{"compound": "Hf4Mo", "space_group": "Fmmm, orthorhombic", "method": "mBEEF", "electronic density of states near the Fermi level (within about 0.2 eV) [states/eV per atom]": 1.414}